Calculated properties

We ran r2SCAN+D4 on CdAtIO6 (#19) and found that its frequency of the softest optical mode at the Brillouin-zone center is 38 cm⁻¹, its highest zone-centre phonon wavenumber with the longitudinal-optical (LO) correction is 782 cm⁻¹ and its smallest eigenvalue of the total (electronic + ionic) static dielectric tensor is 13.54.
We ran r2SCAN meta-GGA on CaCoSn3 intermetallic (#221) and found that its average volume per atom is 24.9 Å³/atom.
We ran HSE06 hybrid DFT on celestine (SrSO4) (Pnma) and found that its high-frequency dielectric constant is 2.58, its frequency of the softest optical mode at the Brillouin-zone center is -34 cm⁻¹ and its highest zone-centre phonon wavenumber with the longitudinal-optical (LO) correction is 1290 cm⁻¹.
We ran r2SCAN+U on lithium uranium fluoride (Li2UF5) (#65) and found that its E(lowest non-FM order) − E(FM) is -8.7 meV per magnetic atom.
We ran r2SCAN+rVV10 on magnesium indium telluride (MgIn2Te) (#123) and found that its average volume per atom is 26.8 Å³/atom.
We ran r2SCAN meta-GGA on calcium platinum silicide (CaPtSi) (#62) and found that its solar-weighted absorptance of a planar surface is 41 %, its plasmonic figure of merit −ε′/ε″ at 633 nm is 0.57, its reflectance (633 nm) is 58 % and its visible light transmittance of a film 10 nm thick is 45 %.
We ran r2SCAN meta-GGA on KNaTl intermetallic (#63) and found that its average volume per atom is 35.9 Å³/atom.
When lithium gold nitride (Li5AuN2) (#191) is calculated with HSE06 hybrid DFT, the theoretical bandgap is 0.99 eV.
When Li7BaZn2 intermetallic (#160) is calculated with r2SCAN meta-GGA, the crystallographic density Dx is 2.35 g cm⁻³, the cohesive energy per atom is 1.63 eV atom⁻¹ and the electronic DOS g(EF) is 0.543 per eV per atom.
We ran r2SCAN+rVV10 on LiAlCl4 (lithium aluminum chloride) (#82) and found that its formation energy per atom is -1.95 eV atom⁻¹.
When PtO2 (platinum(IV) oxide) (#166) is calculated with HSE06 hybrid DFT, the theoretical minimum direct band gap is 3.62 eV.
When Ca(IO3)(OH) (#1) is calculated with r2SCAN+rVV10, the formation energy per atom is -1.44 eV atom⁻¹.
We ran r2SCAN with the coupling to phonons on Li3MgPb4 (Im-3m) and found that its r2SCAN Sommerfeld coefficient is 12.05 mJ/(mol K²).
We ran HSE06 hybrid DFT on AlSiP (#44) and found that its εs is 10.4.
When rhenium gold phosphide (ReAuP4) (#12) is calculated with r2SCAN meta-GGA, the average volume per atom is 17.7 Å³/atom.
We ran r2SCAN+rVV10 on ordered Sc0.2Ga0.8N (#156) and found that its average volume per atom is 11.5 Å³/atom.
We ran rev-vdW-DF2 on GeOF2 (Cc) and found that its average volume per atom is 11.9 Å³/atom.
When CoGaO3 (R-3) is calculated with r2SCAN+U, the theoretical minimum direct band gap is 2.93 eV.
We ran PET-MAD, anharmonic (SCPH), on a structure that the potential relaxed and DFT didn't on LiSiBO4 (I-4) (temperature: 300) and found that its lowest static phonon frequency in the supercell at room temperature (SCPH, machine-learned potential) is 102 cm⁻¹, its static ω of the softest cell-doubling phonon (T = 300 K, SCPH, ML potential) is 102 cm⁻¹, its static frequency of the lowest Γ-point optical phonon, if polar, at room temperature from SCPH with a machine-learned potential is 253 cm⁻¹, its lattice anharmonicity σ from SCPH calculations at room temperature with a machine-learned force field is 0.21, its SCPH phonon free energy at room temperature using a machine learning interatomic potential is 93.8 meV/atom and its dynamical stabilization temperature (SCPH, machine-learned potential) is 0.0 K.
When NaSbSe2 (R-3m) is calculated with r2SCAN+rVV10, the crystallographic density Dx is 4.95 g cm⁻³, the energy relative to competing phases is 24 meV/atom and the cohesive energy per atom is 3.06 eV atom⁻¹. As measured, NaSbSe2 (β, NaCl type, high-temperature modification, Fm-3m) has a density of 4.73 g/cm³ (X-ray density).
When MgHfF6 (R-3) is calculated with r2SCAN meta-GGA, the magnetization M is 0.00 μ_B/atom.
We ran rev-vdW-DF2 on Cs4PbSbF3 (P3m1) and found that its crystallographic density Dx is 5.25 g cm⁻³ and its energy relative to competing phases is 27 meV/atom.
When Li2MoZn7 (Cmmm) is calculated with r2SCAN meta-GGA, the magnetization M is 0.00 μ_B/atom.
When KNa2HS2 (#186) is calculated with r2SCAN meta-GGA, the formation energy per atom is -1.04 eV atom⁻¹.
We ran r2SCAN+rVV10, averaged at 300 K on Zn3Te2I2 (#115) and found that its average effective mass of holes is 0.77 m₀.
We ran PET-MAD, harmonic, on a structure that the potential relaxed and DFT didn't on MgPtAl2 intermetallic (#63) (element: Pt) and found that its lowest zone-center optical phonon frequency (MLIP, imaginary shown as negative) is 84 cm⁻¹, its maximum phonon frequency at Γ from a machine-learned interatomic potential (no NAC) is 310 cm⁻¹, its lowest vibrational wavenumber among modes that double the unit cell (machine-learned force field, negative when imaginary) is 52 cm⁻¹, its wavenumber of the largest imaginary mode from a machine-learned force field (written as negative, 0 if absent) is 0 cm⁻¹, its MLIP maximum phonon frequency is 327 cm⁻¹ and its mean phonon frequency ⟨ω⟩ (MLIP) is 200 cm⁻¹.
When RbGa(SeO4)2 (#150) is calculated with r2SCAN meta-GGA, the magnetization M is 0.00 μ_B/atom.
When LiAgAu2 intermetallic (#123) is calculated with DFT (PBEsol), the average volume per atom is 15.8 Å³/atom.
When indium zirconium tantalum nitride (InZrTaN4) (#74) is calculated with r2SCAN meta-GGA, the magnetization M is 0.00 μ_B/atom.
When YCdSn intermetallic (#139) is calculated with phonons alone in PBEsol, at 300 K, the electron mean free path λ (300 K) is 15.2 nm.
We ran HSE06 hybrid DFT on lithium magnesium indium chloride (Li4Mg3In4Cl14) (#65) and found that its theoretical minimum direct band gap is 4.03 eV.
When rhodium indium hydride (Rh3InH) (#221) is calculated with r2SCAN meta-GGA, the formation energy per atom is -0.23 eV atom⁻¹.